DFT results

At the CCSD(T)//ωB97X-D3(BJ) level, electron-impact ion-pair formation from gas-phase WO2S giving WO2⁺ and S⁻ (remark: not checked against measurements) shows a thermochemical reaction threshold ΔE(0 K) of 11.05 eV. At the HSE06 on r2SCAN+rVV10 geometries level, Ca+Ti co-substituted rocksalt AlN (cation-site fractions: 4.17% Ca, 4.17% Ti) (fully relaxed Al44Ca2Ti2N48 supercell, one special quasi-random structure) (remark: the same calculation in r2SCAN+rVV10 missed its lab check) shows a total energy relative to the wurtzite structure of 283.5 meV per formula unit.